{"compound": "bare TiN(100)", "system": "N atom (bonded to H and 2 C, and to Ti of the surface) of intact adsorbed HNEtMe, coverage 0.86 per nm²", "method": "r2SCAN+rVV10", "internuclear distance of the nitrogen-hydrogen bond [angstrom]": 1.02, "minimum N–C bond length [angstrom]": 1.47, "largest bond length d(N–C) [angstrom]": 1.48, "N(adsorbate)-Ti(surface) bond distance [angstrom]": 2.36, "height above the topmost non-hydrogen atom of the adsorbate-free surface [angstrom]": 2.3}
{"compound": "Al substitution for Ta at the (10-11) TB in WC-type TaN", "system": "Ta-site substitution at the site of greatest compression, GB area per solute 0.90 nm²", "method": "DFT-r2SCAN", "remark": "not checked against measurements", "impurity segregation energy with respect to a substitutional lattice site in bulk TaN (negative if bound) [eV]": -0.07}
{"compound": "Si(001) with an overlayer of SiO2 (model 3)", "system": "Si atom (bonded to 1 H at 1.49 Å and 3 Si at 2.31 to 2.33 Å; bonded to the added H; 2.1 Å into the Si from the interface) at a Si vacancy with added H (charge 0; spin moment 1 μB; 3.0 Å into the Si from the interface) in a stack", "method": "r2SCAN ΔSCF on HSE06 geometries", "remark": "atoms' shifts narrowly missed their lab check; one small model of the interface; the mean of any spin-split line; atoms move off their sites; the frozen core made Si's shifts 12% too large in test molecules", "Si 2p binding energy shift with respect to the average in the interior of defect-free silicon [eV]": -0.15}
{"compound": "β-Si3N4(0001) functionalized with 6.0 NH2 and 6.0 NH per square nanometer", "system": "reaction Ga-N-H* + BCl3 → Ga-N-BCl2* + HCl (next cycle's ligand exchange; following N-H* + GaMe3 → N-GaMe2* + CH4 and then N-GaMe2* + NH3 → N-GaMe(NH2)* + CH4 and then N-GaMe(NH2)* + NH3 → N-Ga(NH2)2* + CH4; the grafted Ga is bonded to one N and one NH2 of the surface), periodic cell with a 1.50 nm² cross section", "method": "RPBE//r2SCAN+rVV10", "remark": "not checked against measurements", "E(pre-reaction complex) − E(surface) − E(gas-phase reactant) [eV]": -1.27, "E(separated products) − E(separated reactants) [eV]": -0.46, "ΔE_rxn (separated reactants → separated products, best site found) [eV]": -0.65, "reaction energy from isolated reactants to adsorbed products (before desorption) [eV]": -0.42, "desorption energy E_des of the gaseous product [eV]": -0.04}
{"compound": "reaction Zn(iPr-amd)(C2H5)* → Zn(iPr-amd)* + C2H5* on Cu(111)", "system": "iPr-amd: N,N'-diisopropylacetamidinate", "method": "optB88-vdW//rev-vdW-DF2", "remark": "this method puts whole depositions too far uphill", "reaction energy for separately adsorbed reactants and products [eV]": 0.05}
{"compound": "Rh(acac)3* ⟶ Rh(acac)2* + acac* over Rh(111) at an acac precoverage of 0.6 nm⁻²", "system": "1.57 nm² cell, acac: acetylacetonate", "method": "rev-vdW-DF2", "remark": "this method missed its lab check on clean surfaces' barriers; any barrier to entering the layer is left out; an earlier saddle may be higher", "transition-state energy relative to the gas-phase reactant [eV]": -0.96}
{"compound": "cubic In2O3", "system": "complex of nitrogen substituting for oxygen and titanium substituting for indium (N_O–Ti_In), minimum-energy configuration at every charge state", "method": "DD-r2SCAN", "remark": "not checked against measurements", "relaxation volume ΔV_rel of the 0 charge state [Å^3]": -6.1, "lowest (most negative or least positive) strain derivative of the formation energy among defect orientations, (001) biaxial tension, q = 0 [meV/%]": 61, "(dE_f/dε_∥)_max over orientations, (001) biaxial strain, tension positive, q = 0 [meV/%]": 76, "strain sensitivity of the defect formation energy under [110] uniaxial tensile stress, signed minimum over orientations (q = 0) [meV/%]": 18, "dE_f/dε for uniaxial stress ∥ [110] (ε > 0 in tension, q = 0, max. over orientations) [meV/%]": 30}
{"compound": "prereaction complex for gas-phase formation of Al(C2H5)(NH2)2 and C2H6 from Al(C2H5)2(NH2) and NH3 by protonolysis", "system": "multiplicity: singlet", "method": "PBE0-D3(BJ)//ωB97X-D3(BJ)", "remark": "not checked against measurements", "relative enthalpy at 298 K (vs. separated reactants) [kJ mol⁻¹]": -85.1}
{"compound": "GaSb", "space_group": "F-43m", "system": "under equibiaxial tensile strain in the (100) plane, relaxed along the normal", "method": "HSE06 on r2SCAN geometries", "remark": "not checked against measurements", "biaxial σ_ideal (est. at r2SCAN peak strain) [GPa]": 7.89}
{"compound": "beta-Ga2O3", "space_group": "C2/m", "system": "complex of germanium substituting for gallium and zinc substituting for gallium (Ge_Ga–Zn_Ga), charge +1, spin 1/2, on the Ga site with 4 O at a mean 1.84 Å and the Ga site with 4 O at a mean 1.84 Å, about C1 symmetry, nucleus: Ga with 4 O at 1.82 to 1.87 Å, 3.23 Å from the atom with the most spin", "method": "PBEsol on HSE06 geometries", "remark": "the isotropic part lacks core polarization", "⁶⁹Ga isotropic hyperfine coupling [MHz]": -27.0, "dipolar hyperfine coupling T(⁶⁹Ga) (A∥ = A_iso + 2T) [MHz]": 0.75}
{"compound": "alpha-quartz SiO2", "system": "mercury substituting for silicon (Hg_Si), charge +1, spin 3/2, about C1 symmetry, nucleus: Hg with 2 O at 1.93 to 1.98 Å, part of the defect, 2.49 Å from the atom with the most spin", "method": "DFT-HSE06", "remark": "a lower, rearranged state exists; the ground state is unsure; the isotropic part lacks core polarization", "A_iso(¹⁹⁹Hg) [MHz]": -267, "anisotropic ¹⁹⁹Hg hyperfine constant b (A∥ = a + 2b) [MHz]": -19.0}
{"compound": "NH3* decomposition to NH2* + H* over Ru(10-15) in the presence of coadsorbed ethylcyclopentadienyl (EtCp) at 1.8 nm⁻²", "system": "simulation cell of 1.69 nm² in the surface plane", "method": "RPBE//rev-vdW-DF2", "remark": "not checked against measurements", "reaction energy for separately adsorbed reactants and products [eV]": -0.80}
{"compound": "amorphous In-Ga-Zn oxide (In:Ga:Zn = 2:1:3)", "system": "O atom (bonded to 4 Zn; 3.62 Å from the defect) at interstitial H (charge -1; as a hydroxyl; nearest metals Zn at 2.1 Å, Zn at 2.3 Å, Zn at 2.4 Å, In at 2.5 Å and In at 2.7 Å)", "method": "DFT-r2SCAN", "remark": "such values missed their lab check; a learned potential made the glass; the structure isn't a minimum in HSE06; metals trap two of the electrons, and in HSE06 such forms are almost never as stable as charge +1; includes a lasting rearrangement of the glass", "nuclear quadrupole coupling constant C_Q of ¹⁷O [MHz]": 3.02, "electric-field-gradient (EFG) asymmetry η": 0.77}
{"compound": "the reaction Mo((CH3)3CN)2Cl2* → Mo((CH3)3CN)Cl2* + (CH3)3CN* on Mo(110) precovered with 24.0 B per nm²", "system": "1.75 nm² cell", "method": "harmonic transition-state theory on RPBE//rev-vdW-DF2", "remark": "an adsorbed state may be short-lived; the barrier may be far too high, as the path may not begin at the reactant's lowest pose; the search may have missed a lower arrangement of the layer; may be too fast, as any rise to the separated fragments isn't counted", "log10 kf(200 °C) in s⁻¹": 5.6, "log10 kf(300 °C) in s⁻¹": 7.5, "log10 kf(400 °C) in s⁻¹": 8.8}
{"compound": "GaAs(100)-(2×2), ending in As dimers with one H each", "system": "etch step *Ga + *AsH + HF(g) + H2O(g) → *Ga-F + *AsH-H + H2O(g) (HF splitting its H-F bond over Ga and AsH, with H2O as the proton's relay), 1.28 nm² cell", "method": "transition-state theory on HSE06-D3(BJ)//r2SCAN+rVV10", "remark": "not checked against measurements", "log10(k/s⁻¹) from the adsorbed state at 25 °C": -7.2, "log10(k/s⁻¹) from the adsorbed state at 250 °C": 0.7, "log10(k/s⁻¹) from the adsorbed state at 600 °C": 4.9}
{"compound": "hydroxyl-covered monoclinic ZrO2(-111) with a bridging OH density of 4.5 × 10¹⁴ cm⁻²", "system": "O atom (bonded to C, and to Zr of the surface) of intact adsorbed benzaldehyde, 0.75 nm⁻² coverage", "method": "PBEsol ΔSCF on r2SCAN+rVV10 geometries", "remark": "not checked against measurements; a bond of the surface opens", "core-level O 1s binding-energy shift (relative to O bonded to C in gaseous benzaldehyde) [eV]": -1.94}
{"compound": "PbZrO3", "space_group": "Pbam", "system": "Ru on Zr's site", "method": "DFT-HSE06", "Ru–O nearest-neighbour bond length for charge +3 [angstrom]": 1.74, "distance of the Ru atom from the lattice site, charge +3 [angstrom]": 0.12, "Ru–O nearest-neighbour bond length for charge +2 [angstrom]": 1.79, "distance of the Ru atom from the lattice site, charge +2 [angstrom]": 0.10, "Ru–O nearest-neighbour bond length for charge +1 [angstrom]": 1.91, "distance of the Ru atom from the lattice site, charge +1 [angstrom]": 0.07}
{"compound": "bare MgO(100)", "system": "C atom (bonded to 2 F and C, and to O of the surface) of intact adsorbed hexafluorobutadiene, coverage 0.71 per nm²", "method": "HSE06 ΔSCF on r2SCAN+rVV10 geometries", "remark": "its lab check passed, but had no case like this; at best metastable, as a reacted form is lower; less sure, as electrons probably drifted into a level that the hole pulls down", "C 1s core-level binding energy (CLBE, from the surface's pre-adsorption vacuum level, aligned to one measured peak) [eV]": 295.55}
{"compound": "amorphous gallium zinc oxide with an atomic Ga:Zn ratio of 2:1", "system": "Ga atom (with a share of the trapped electrons; neighbours O at 1.91, 1.93 and 1.96 Å; nearest metal Zn at 2.37 Å; 2.37 Å from the defect) at an O vacancy holding one H (charge -1; as H on metal; the missing O was bonded to 2 Ga and 1 Zn; nearest metals Zn at 1.8 Å, Ga at 1.8 Å, Ga at 2.4 Å, Ga at 3.0 Å and Ga at 3.2 Å)", "method": "DFT-r2SCAN", "remark": "a learned potential made the glass; it may ionize in a larger cell; metals trap two of the electrons", "change in s-orbital occupation in the atomic sphere relative to the same atom in the defect-free structure": 0.14}
{"compound": "Al7BN8", "space_group": "Cm", "system": "barium substituting for boron (Ba_B), alloy with ordered site occupancies, growth conditions best suited to forming the defect, μ_Ba − μ_Ba(elemental) = -1.12 eV, μ_B − μ_B(elemental) = -1.72 eV", "method": "r2SCAN with HSE06 band edges + a polaron self-interaction correction", "remark": "the host itself is unstable; the chemical potentials are unsure; not checked against measurements", "formation energy (charge 0, Fermi level at VBM) [eV]": 2.69}
{"compound": "wurtzite GaN", "space_group": "P63mc", "system": "interstitial Ag, charge +2, spin 1/2, about Cs symmetry, nucleus: Ga with 4 N at 1.90 to 2.01 Å and 1 Ag at 2.57 Å, 2.01 Å from the atom with the most spin, mean of 2 alike", "method": "DFT-HSE06", "remark": "the isotropic part lacks core polarization", "⁶⁹Ga A-tensor eigenvalue of least magnitude [MHz]": -75.8, "⁶⁹Ga A-tensor eigenvalue of intermediate magnitude [MHz]": -78.3, "largest-magnitude principal value of the ⁶⁹Ga hyperfine tensor [MHz]": -81.3}
{"compound": "Zn2SnO4 (P4122) with Ti on 12.5% of the Zn sites (3.1×10²¹ cm⁻³)", "system": "periodic array of neutral dopants, site beside 6 O, at the undoped r2SCAN lattice, no spin-orbit coupling", "method": "TASK on r2SCAN geometries", "remark": "not checked against measurements; dopant states pin the Fermi level, so the carrier count is an estimate; the valence band edge is ill-defined", "energy of the lowest minority-spin VBM-derived level relative to the undoped VBM [eV]": -0.126, "spectral weight of the lowest VBM-derived level (minority spin) [%]": 46, "dopant-induced shift ΔE of the second-lowest sublevel of the minority-spin valence-band edge [eV]": 0.021, "spectral weight of the second-lowest VBM-derived level (minority spin) [%]": 27}
{"compound": "SiH2I2* → SiHI2* + H* on Ru/Si-terminated CsCl-type RuSi(110) with 12.3 O/nm² preadsorbed", "system": "simulation cell of 0.97 nm² in the surface plane", "method": "harmonic transition-state theory on optB88-vdW//rev-vdW-DF2", "remark": "the same calculation in rev-vdW-DF2 missed its lab check on clean surfaces' barriers; the surface itself rearranges; the layer rearranges into a lower form than its reference; it may split as it lands; the layer has a lower arrangement that the search missed; counts from the reactant's rearranged layer; the search may have missed a lower arrangement of the layer; may include a further rebuilding of the surface", "log10 kf(200 °C) in s⁻¹": 2.5, "log10 kf(300 °C) in s⁻¹": 4.2, "log10 kf(400 °C) in s⁻¹": 5.4}
{"compound": "germanium vacancy (V_Ge) in the vicinity of the Ge(001)-SiO2 interface", "system": "0.8 Å into the Ge from interface 1, at a site bonded to 2 Ge + 2 O, Fermi level at the VBM of Ge, against Ge", "method": "DFT-r2SCAN", "remark": "one site in one model; includes a wider rearrangement of the stack; not converged with the cell's size; not checked against measurements", "E_form(q = 0) [eV]": 2.28}